Computed values

Task: estimate the r²SCAN+rVV10 result for the reaction SiMe3(NMe2) → C5H14NSi* + H* (by C-H scission; SiMe3(NMe2) = (dimethylamino)trimethylsilane) on bare Cu(110) (1.08 nm² cell) (remark: this method missed its lab check on barriers).
Answer: activation energy from the adsorbed state 0.98 eV and transition-state level, with the zero of energy at the separated reactants -0.31 eV

Task: estimate the rev-vdW-DF2//r²SCAN+rVV10 result for the etch step (*N)2(*NH)SiF + HF(g) + H2O(g) → (*N)(*NH)SiF2 + *NH + H2O(g) (HF breaking the Si-N back bond (to *N), with H2O as the proton's relay) on β-Si3N4(0001) with 6.0 OH and 6.0 NH per nm² (1.50 nm² cell) (remark: r2SCAN+rVV10 missed its lab check on barriers; the surface is metastable, as it has a lower form).
Answer: activation barrier relative to the adsorbed state 1.20 eV, relative energy of the transition state, with the separated reactants as zero 0.12 eV and energy barrier of the back reaction from the adsorbed products 0.52 eV

Task: estimate the r²SCAN+rVV10 result for the etch step (*O)Si(CH3)3 + HCl(g) + H2O(g) → (*O)SiCl(CH3)2 + CH4(g) + H2O(g) (HCl replacing CH3, with H2O as the proton's relay) on trimethylsilylated α-cristobalite SiO2(101) with 2.4 OSiMe3 and 2.4 OH per nm² (1.63 nm² cell) (remark: this method missed its lab check on barriers; a higher saddle may lie on the way).
Answer: activation barrier relative to the adsorbed state 2.29 eV, relative energy of the transition state, with the separated reactants as zero 1.03 eV and energy barrier of the back reaction from the adsorbed products 2.85 eV

Task: estimate the r²SCAN+rVV10 result for the reaction SiH4(g) → SiH3* + H* (dissociative adsorption) at the two atoms of one dimer (bare Si and bare Si) on clean Si(001)-2×1, with one Ga atom in the nearest like top site that isn't bonded to the site (2.36 nm² cell) (remark: this method missed its lab check on barriers).
Answer: activation barrier relative to the adsorbed state 0.34 eV, ΔE‡ measured from the infinitely separated reactants -0.10 eV, activation energy for the back reaction 2.18 eV and overall energy barrier (largest rise from any state to a later one) 0.34 eV

Task: estimate the r²SCAN+rVV10 result for the reaction Cl* + H* → HCl(g) (recombinative desorption) at the two atoms of one dimer (Si-Cl and Si-H) on otherwise clean Si(001)-2×1 with one C atom replacing the atom at the nearest equivalent top site not bonded to the site (2.36 nm² cell) (remark: this method missed its lab check on barriers; no saddle was found).
Answer: forward activation energy 2.94 eV

Q: What does r²SCAN+rVV10 give for the reaction SiHCl2* → SiCl2* + H* (decomposition of an adsorbed fragment; the group's H moves to a surface Si atom that is three or more bonds from its site, and its Si atom bonds to a surface Si atom that is two bonds from its site) at the two atoms of one dimer (Si-SiHCl2 and Si-H) on otherwise clean Si(001)-2×1 (2.36 nm² cell) (remark: this method missed its lab check on barriers; a lower path may exist)?
A: The activation energy from the start of the reaction path is 1.52 eV, the activation energy for the back reaction is 2.46 eV and the overall energy barrier (largest rise from any state to a later one) is 1.52 eV.

Q: What does r²SCAN+rVV10 give for the reaction [C6H5N]H* + Hf(NEtMe)4 → [C6H5N]Hf(NEtMe)3* + HNEtMe (Hf(NEtMe)4 = tetrakis(ethylmethylamido)hafnium) at a full inhibitor layer of aniline (bound by aniline + OH* → C6H6N* + H2O; 4.2 per nm²) on amorphous HfO2 film surface with an areal OH density of 6.7/nm² (1.19 nm² cell) (remark: not checked against measurements; a higher saddle may lie on the way; an unconfirmed saddle; crowded by its periodic images; one patch of a glass that a learned potential made)?
A: The activation energy from the adsorbed state is 2.32 eV.

Q: What does optB88-vdW//r²SCAN+rVV10 give for the reaction [O]* + MoCl5 → Cl* + [O]MoCl4 at a full inhibitor layer of butanoic acid (bound by nPrCOOH → C4H7O* + O* + ½ H2; 3.9 per nm²) on bare molybdenum(110) (1.54 nm² cell) (remark: not checked against measurements; the adsorbed precursor is ionized, so this holds only at about one per cell)?
A: The activation energy from the adsorbed state is 0.84 eV.

Q: What does r²SCAN+rVV10 give for the reaction Mo(CO)5* + H2 → Mo(CO)5(H2) (which leaves the surface) on TiN(111), with a full layer of O in the places of the next N, and H on one O in three, carrying the product of Mo(CO)6 → Mo(CO)5* + CO (0.93 nm² cell) (remark: not checked against measurements; the precursor's own reaction is doubtful)?
A: The activation energy from the adsorbed state is 0.89 eV, the transition-state level, with the zero of energy at the separated reactants is 0.78 eV and the reaction energy from the separated reactants to the adsorbed products is 0.14 eV.

Task: estimate the HSE06-D3(BJ)//r²SCAN+rVV10 with a ωB97M-V cluster correction result for the reaction Cl* + H* → HCl(g) (recombinative desorption) at neighbouring atoms of two dimers in one row (Ge-Cl and Ge-H) on otherwise H-covered Si(001)-2×1, with its top two layers of Ge (2.36 nm² cell) (remark: r2SCAN+rVV10 missed its lab check on barriers; the saddle may be that of another motion).
Answer: forward activation energy 2.11 eV, reverse barrier height with respect to the products in their adsorbed state 0.01 eV and max(Ej − Ei) over all states i and later states j of the reaction path, including the desorbed state 2.51 eV

Q: What does RPBE//r²SCAN+rVV10 give for the reaction S-H* + HfCl4 → S-HfCl3* + HCl (first ligand exchange) on germanium (100)-(2×1) surface passivated with one SH and one H per dimer, SH groups in a line on one side of the dimer row (1.28 nm² cell) (remark: r2SCAN+rVV10 missed its lab check on barriers; no saddle was found)?
A: The activation barrier relative to the adsorbed state is 0.36 eV and the max(Ej − Ei) over all states i and later states j of the reaction path, including the desorbed state is 0.94 eV.

Task: estimate the optB88-vdW//r²SCAN+rVV10 result for the reaction C2F3O* → CF3* + CO* at a full inhibitor layer of CF3COOH (bound by CF3COOH → C2OF3* + O* + ½ H2; 3.4 per nm²) on bare tungsten(110) (1.48 nm² cell) (remark: r2SCAN+rVV10 missed its lab check on layers' densities and losses).
Answer: barrier height 1.82 eV

Q: What does r²SCAN+rVV10 give for the reaction Si-O + H2O → Si-OH + H-O of one molecule with one Si-O bond in Hf2Si2O5N2 with an amorphous structure (at one 1.64 Å bond picked for a low transition state, with the attacked Si bonded to 3 O and 1 N, and the leaving O to 1 Si and 2 Hf at angles of 90° and 138° to the bond) (remark: barely checked against measurements; a learned potential made the glass; other bonds change too; probably about 0.2 eV too low, to judge by coupled cluster on molecules; the search is unsure in glasses with a metal; includes the molecule's move from another atom, where it may react more easily; the attacked bond doesn't fully break)?
A: The transition-state energy above the molecule's lowest state beside the bond is 0.68 eV.

Task: estimate the rev-vdW-DF2//r²SCAN+rVV10 result for the reaction PH3(g) + H* → PH2* + H2(g) (exchange with a surface group; the two bonds swap partners) at a surface Si atom on H-covered Si(001)-2×1, with one P atom just under the site (2.36 nm² cell) (remark: not checked against measurements).
Answer: activation barrier relative to the adsorbed state 1.86 eV, ΔE‡ measured from the infinitely separated reactants 1.64 eV, reverse barrier height with respect to the products in their adsorbed state 1.99 eV and max(Ej − Ei) over all states i and later states j of the reaction path, including the desorbed state 1.86 eV

Q: What does r²SCAN+rVV10 give for the reaction N-AlCl2* + H → N-AlCl* + HCl (ligand's removal by a hydrogen atom; following N-H* + AlCl3 → N-AlCl2* + HCl; the grafted Al is bonded to one N and two NH2 of the surface) on NH2/H-terminated AlN(10-10), with one NH2 per surface Al and one H per surface N (0.93 nm² cell) (remark: not checked against measurements)?
A: The activation barrier relative to the adsorbed state is 0.88 eV, the ΔE‡ measured from the infinitely separated reactants is 0.73 eV, the reverse barrier height with respect to the products in their adsorbed state is 0.06 eV and the max(Ej − Ei) over all states i and later states j of the reaction path, including the desorbed state is 1.00 eV.

Q: What does ωB97M-V//r²SCAN+rVV10 give for the reaction C2H5S* → C2H4 + S* + H* at a full inhibitor layer of ethanethiol (bound by EtSH + OH* → C2H5S* + H2O; 4.5 per nm²) on amorphous Al2O3 film surface with an areal OH density of 7.2/nm² (1.11 nm² cell) (remark: r2SCAN+rVV10 missed its lab check on layers' densities and losses; one patch of a glass that a learned potential made; the slab has a lower form)?
A: The barrier height is 2.53 eV, the reaction energy to the adsorbed products is 1.75 eV, the E_rxn, separated final state is 1.97 eV and the E_des of the gaseous product is 0.21 eV.

Task: estimate the rev-vdW-DF2//r²SCAN+rVV10 result for the reaction Mo(cht)(CO)3 → C10H7MoO3* + H* (by C-H scission; Mo(cht)(CO)3 = tricarbonyl(cycloheptatriene)molybdenum) on bare Pt(111) (1.07 nm² cell) (remark: r2SCAN+rVV10 missed its lab check on barriers; a lower, reacted state exists; crowded by its periodic images; its electronic state is in doubt; the adsorbed molecule has a nearly broken bond).
Answer: activation energy from the adsorbed state 1.16 eV

Q: What does optB88-vdW//r²SCAN+rVV10 give for the reaction C2H3O2* → CH3* + CO2 at a full inhibitor layer of acetic acid (bound by AcOH → C2H3O2* + ½ H2; 7.6 per nm²) on bare Ru(0001) (1.57 nm² cell) (remark: r2SCAN+rVV10 missed its lab check on layers' densities and losses; other bonds change too)?
A: The barrier height is 3.22 eV and the E_rxn, separated final state is 1.34 eV.

Task: estimate the rev-vdW-DF2//r²SCAN+rVV10 result for the ligand transfer F* + TiCl4 → Cl* + TiFCl3, which hands Cl to a top Ga atom (originally bonded to 3 F and 2 O; already with 1 Cl in place of as many F) on fluorinated (010)-oriented beta-phase Ga2O3, fluorine areal density 11.6×10¹⁴ cm⁻² (1.37 nm² cell) (remark: r2SCAN+rVV10 missed its lab check on barriers; a higher saddle may lie on the way; a lower path may exist; the surface is metastable, as it has a lower form).
Answer: activation barrier relative to the adsorbed state 0.72 eV, relative energy of the transition state, with the separated reactants as zero -0.26 eV and energy barrier of the back reaction from the adsorbed products 0.65 eV

Task: estimate the r²SCAN+rVV10 result for the reaction B-O + HCl → B-Cl + H-O of one molecule with one B-O bond in BPSG with an atomic ratio B:P:Si = 3:2:14 (modeled as Si28B6P4O75) (at the bond with the lowest transition state found) (remark: barely checked against measurements; the glass is a bond-switching model; probably about 0.2 eV too low, to judge by coupled cluster on molecules; the attacked bond doesn't fully break).
Answer: transition-state energy above the molecule's lowest state beside the bond 0.95 eV

Q: What does r²SCAN+rVV10 give for the reaction Ru(cymene)(chd) → Ru(cymene)* + chd* (with further changes of bonds; Ru(cymene)(chd) = (1,3-cyclohexadiene)(p-cymene)ruthenium) on clean C54-TiSi2(001) (1.57 nm² cell) (remark: this method missed its lab check on barriers; a higher saddle may lie on the way; the adsorbed molecule has a nearly broken bond; the slab has a lower form)?
A: The activation energy from the adsorbed state is 0.73 eV.

Q: What does optB88-vdW//r²SCAN+rVV10 give for the reaction O-H* + MoO2Cl2 → O-MoOCl2(OH)* on native oxide of molybdenum, modeled as amorphous MoO3 with 4.1 OH per nm² (1.46 nm² cell) (remark: r2SCAN+rVV10 missed its lab check on barriers; an approximate top, which may be no true saddle; one patch of a glass that a learned potential made)?
A: The activation energy from the adsorbed state is 0.59 eV and the transition-state level, with the zero of energy at the separated reactants is -0.36 eV.

Q: What does r²SCAN+rVV10 give for the reaction CH3* + H* → CH4(g) (recombinative desorption) at two bonded surface atoms (Sc-CH3 and N-H) on GaN (10-10) surface, otherwise clean (1.32 nm² cell) (remark: this method missed its lab check on barriers)?
A: The forward activation energy is 0.96 eV.